First-principles data

## amorphous In-Ga-Zn-O (In:Ga:Zn = 2:1:1), O atom (of a hydroxyl; neighbours In at 2.16 Å (which has 5 O), In at 2.22 Å (6 O); H at 0.980 Å; 0.98 Å from the defect) at interstitial H (charge +1; as a hydroxyl; nearest metals Zn at 2.5 Å, In at 2.6 Å, In at 2.7 Å, In at 2.9 Å and In at 3.2 Å), convolved with a 1 eV broadening function, energies calibrated on the observed peak of ZnO
LAK with a full core hole on r2SCAN geometries results
remark: such values missed their lab check; a learned potential made the glass
leading-edge position of the O K-edge XAS at σ_abs = 0.25 Mb: 533.26 eV
spectral centroid Ec of the oxygen K-edge absorption in the range 528 to 548 eV: 538.94 eV
1st peak energy in O K-XANES (of 3 peaks): 535.7 eV
O K-edge absorption peak energy (2nd of 3 peaks): 541.3 eV
photon energy at the 3rd of 3 O K-edge absorption maxima: 545.8 eV